Calculations on a surface O atom (bonded to 3 Si; 3.7 Å below the adsorbate-free surface's top heavy atom) beside reacted SiHCl3 (split into Cl3Si (on O) and H (on Si)) on dried amorphous SiO2, with strained, exposed Si and 1.4 free OH per nm² (coverage 0.69 per nm²) with r2SCAN+rVV10 (remark: one small patch, and a learned potential made the glass; the surface is metastable, as it has a lower form; other products may be lower) yield an O-Si bond length (min) of 1.71 Å and a longest O–Si bond length of 2.02 Å.